one Li adatom on unsupported monolayer 1H-MoS2 with both S sites of one vertical column occupied by O (at the top of the penetration barrier) was studied in r²SCAN+rVV10 (remark: the spin state depends on the k-mesh), where its Hirshfeld magnetic moment of Li equals 0.07 Bohr magnetons and its M_tot equals 3 Bohr magnetons.

single Li atom on freestanding 1T-ZrS2 monolayer with one S vacancy in the top S layer (adatom binding site reached from the lower side) was studied in r²SCAN+rVV10 (remark: the spin state depends on the k-mesh), where its Hirshfeld magnetic moment of Li equals 0.00 Bohr magnetons and its M_tot equals 1 Bohr magnetons.

Within r²SCAN+rVV10, one lithium atom on an unsupported 1T-HfS2 monolayer with two sulfur vacancies, one on each side, at the closest possible distance (at the top of the penetration barrier) (remark: the spin state depends on the k-mesh) is found to have a Hirshfeld magnetic moment of Li of 0.01 Bohr magnetons and a M_tot of 1 Bohr magnetons.

one lithium atom on free-standing monolayer 1H-WSe2 with oxygen in place of one selenium of the upper face (adatom binding site reached from the lower side) was studied in r²SCAN+rVV10 (remark: the spin state depends on the k-mesh), where its Hirshfeld magnetic moment of Li equals 0.00 Bohr magnetons and its M_tot equals 1 Bohr magnetons.